Crystal	Space group	System	Theory	Remark	Result
LiNbFeSn	F-43m	-	r2SCAN	-	lattice parameter a 6.119 angstrom; volumetric mass density 7.955 g/cm3; average nearest-neighbour interatomic distance 2.650 angstrom; shortest interatomic distance 2.650 angstrom
scheelite-type VScO4	No. 88	substitutional zinc impurity at the vanadium site (Zn_V), 1 in every 4 substituted	GAM	doubtful: it includes the strain energy of another functional's geometry	ΔE_sub 7.7 eV
Al3B4N7	No. 160	substitutional carbon impurity at the nitrogen site (C_N) (site 5 of 7), x_C = 4.76%	r2SCAN	-	net spin magnetic moment per cell 1 μB; maximum local spin moment 0.344 μB
Ga2Pt2Ca (100)	No. 139	6.1 Å thin film	PBEsol	doubtful	density of states N(E) averaged over approximately EF ± 0.2 eV 0.373 states/eV per atom
Zn4SeTe3	No. 215	-	HSE06	-	theoretical width of the largest electronic gap close to EF 2.025 eV; theoretical energy gap between occupied and unoccupied states 2.025 eV
Mg4STe3	No. 31	substitutional arsenic impurity at the sulfur site (As_S), 1 in every 4 substituted	r2SCAN	-	net spin magnetic moment per cell 1 μB; maximum local spin moment 0.397 μB
Zn2Cd2Se3Te (11-20)	No. 160	8.4 Å thin film	HSE06	-	surface energy σ 0.3 J/m^2
Ba4Si2Te7S	No. 6	-	PET-OMat-S (machine-learned potential)	-	transverse acoustic velocity vT in polycrystalline form 1.452 km/s; θD from elastic constants 142.9 K
Pd4Se2Te5S	No. 1	-	rVV10	-	volumetric mass density 7.263 g/cm3; average nearest-neighbour interatomic distance 2.671 angstrom; lattice parameter a 6.538 angstrom; unit-cell edge length b 6.601 angstrom; lattice parameter c 6.641 angstrom; mean S NN distance 2.532 angstrom
Al3InSc12	No. 123	substitutional cadmium impurity at the aluminum site (Cd_Al) (site 2 of 2), 1 in every 6 substituted	PBEsol	-	density of states N(E) averaged over approximately EF ± 0.4 eV 1.327 states/eV per atom
Sn2Cu2Pr (100)	No. 129	6.6 Å thin film	PBEsol	-	magnetic moment 0.5 μB per atom
SrSiO3	Pna21	(010) surface, 22.5 Å film	HSE06	-	average nearest-neighbour interatomic distance 1.767 angstrom; z_max − z_min of the slab's atomic positions 20.65 angstrom; shortest interatomic distance 1.577 angstrom
ZnIr2Hf (110)	No. 225	8.8 Å thin film	r2SCAN	-	density of states N(E) averaged over approximately EF ± 0.2 eV 0.451 states/eV per atom
PdNi2InSb	P3m1	(11-20) surface, 4.2 Å film	HSE06	-	E_vac − EF 4.4 eV
V2AlC MAX phase	P63/mmc	Br substituting for C, 1 in 8	PBEsol	-	ΔE_sub 5.5 eV
Sc2S3	No. 148	substitutional zirconium impurity at the scandium site (Zr_Sc) (site 1 of 3), 1 in every 12 substituted	v2-sregTM	-	net spin magnetic moment per cell 1.015 μB; maximum local spin moment 0.321 μB
CaBa3Se4	No. 123	-	HSE06	-	theoretical width of the largest electronic gap close to EF 2.783 eV; theoretical energy gap between occupied and unoccupied states 2.783 eV
Y2RuIn3	P63/mmc	(10-10) surface, 10.0 Å film	r2SCAN	-	E_vac − EF 3.4 eV
Al4Cu2Fe	No. 139	substitutional gallium impurity at the aluminum site (Ga_Al), 1 in every 20 substituted	EV93	-	density of states N(E) averaged over approximately EF ± 0.4 eV 0.486 states/eV per atom
Al3In2Sb5 (100)	No. 119	6.7 Å thin film	r2SCAN	-	VBM depth below vacuum 4.9 eV
Sr2Ba2P2O (100)	No. 139	9.6 Å thin film	r2SCAN+D4	-	VBM depth below vacuum 2.2 eV
Ti2Ni-type PtHf2	-	substitutional titanium impurity at the hafnium site (Ti_Hf) (14-fold site), 1 in every 16 substituted	BLYP	doubtful: it includes the strain energy of another functional's geometry	ΔE_sub 0.2 eV
Ru3Sc3Ge2Si	No. 189	neutral scandium monovacancy (V_Sc), relative to the pure elements, supercell of 27 atoms	r2SCAN	-	E_f 4.0 eV
Zn3Hg2Se2STe2	No. 8	-	HSE06	-	atomic volume 27 Å3/atom
CuKFCl2 (100)	No. 140	7.0 Å thin film	r2SCAN	-	surface energy σ 0.3 J/m^2
Zn5Au	No. 189	-	HISS	-	density of states N(E) averaged over approximately EF ± 0.4 eV 0.139 states/eV per atom
Pt2ScY (110)	No. 225	9.5 Å thin film	HSE06	doubtful: it includes the strain energy of another functional's geometry	surface energy σ 1.0 J/m^2
Al5PtRh4	No. 123	-	BEEF-vdW	doubtful: it includes the strain energy of another functional's geometry	E_form -1.0 eV per atom
Mg2SrN2	No. 99	substitutional copper impurity at the magnesium site (Cu_Mg), x_Cu = 25%	HSE06	-	net spin magnetic moment per cell 1 μB; maximum local spin moment 0.363 μB
CuIrLa	No. 12	neutral hydrogen in an interstitial position (H_i), simulation box of 36 atoms	BLYP	-	density of states N(E) averaged over approximately EF ± 0.4 eV 0.522 states/eV per atom
HfTa3C4	I4/mmm	V substituting for Ta (site 1 of 2), 1 in 12	PBEsol	-	ΔE_sub 0.8 eV
InSbTe2	P21/m	sheet, 1 layer	HSE06	doubtful: it includes the strain energy of another functional's geometry	E_form -0.1 eV per atom